Calculated properties

Within GGA-PBEsol, a thin (10-10)-oriented layer of FeB2 (approx. thickness 10 Å, Mn instead of the outermost Fe) is found to have a work function of 4.66 eV.

Within rMS-RPBEl, a MgV2Se4(010) slab (space group No. 12) (film 5.1 angstroms in thickness) is found to have a work function of 4.62 eV.